Simulation summary

| formula | space group | theory | remark | mixing enthalpy with respect to Cmmm BaCu₃O₄ and Cmmm BaCd₃O₄ [meV/atom] |
|---|---|---|---|---|
| BaCd2CuO4 | Amm2 | DFT-PBEsol | doubtful: the cell and its end members may not have kept one structure | 61.75 |
| BaCdCu₂O₄ | No. 65 | DFT-r2SCAN | doubtful: the cell and its end members may not have kept one structure | 95.13 |